crystal & space group & theory & formation energy [eV/atom] \\
\hline
In$_{2}$Sn & P6$_{3}$/mmc & TM & -0.02 \\
NbNiCu2 & Pmmn & r²SCAN & -0.04 \\